Calculated properties

With rev-vdW-DF2, we obtain for TaSe2 [Fmm2] a D(E) averaged from about 0.2 eV below to about 0.2 eV above E_F of 0.818 states/eV per atom and a mean Fermi speed of 2.592 10⁵ m/s. With r2SCAN+SOC, we obtain for A15 Nb3Al [Pm-3n] a D(E) averaged from about 0.2 eV below to about 0.2 eV above E_F of 1.492 states/eV per atom. With DFT (LDA), we obtain for AuNiP [P4/nmm, no. 129] a D(E) averaged from about 0.2 eV below to about 0.2 eV above E_F of 0.649 states/eV per atom. With DFT-PBEsol, we obtain for Pd5AuIn4 [P4/mmm] (+3% biaxial strain in the (100) plane) a D(E) averaged from about 0.2 eV below to about 0.2 eV above E_F of 0.355 states/eV per atom, an elastic strain energy of 6.434 meV atom⁻¹ and a mean biaxial stress (tension positive) of 2.479 GPa. With vdW-DF3-opt2, we obtain for La2Ru3CoGa4 [P-4m2] a D(E) averaged from about 0.2 eV below to about 0.2 eV above E_F of 0.503 states/eV per atom. With SG4, we obtain for Co₂Ni₂CuAl₅ [P2/m, no. 10] a D(E) averaged from about 0.2 eV below to about 0.2 eV above E_F of 0.498 states/eV per atom. Calculations on Hf₃ZrSi₂Te₂ [P3m1, no. 156] with DFT (LDA) yield a D(E) averaged from about 0.2 eV below to about 0.2 eV above E_F of 0.262 states/eV per atom. Calculations on InSbH₆ [Fm3̄m, no. 225] with hybrid DFT (HSE06) yield a D(E) averaged from about 0.2 eV below to about 0.2 eV above E_F of 0.102 states/eV per atom. With DFT (r2SCAN), we obtain for BaGdS2 [R-3m] (-1.2% biaxial strain in the (0001) plane) a D(E) averaged from about 0.2 eV below to about 0.2 eV above E_F of 0.382 states/eV per atom, a mean Fermi speed of 6.001 10⁵ m/s, a near-E_F spin polarization of -8.27 % and a maximum site-projected spin moment of 6.801 μB. Calculations on LaZr₂Pd₂ [I4/mmm, no. 139] with hybrid DFT (HSE06) yield a D(E) averaged from about 0.2 eV below to about 0.2 eV above E_F of 0.595 states/eV per atom. With DFT (r2SCAN), we obtain for FeNi2Te4 [C2/m] a D(E) averaged from about 0.2 eV below to about 0.2 eV above E_F of 0.645 states/eV per atom, a near-E_F spin polarization of -18.40 % and a maximum site-projected spin moment of 1.907 μB. Calculations on Zr₂TiCN₂ [P3m1, no. 156] (+3.6% shear deformation between [0001] and [11̄00]) with TPSS yield a D(E) averaged from about 0.2 eV below to about 0.2 eV above E_F of 0.324 states/eV per atom.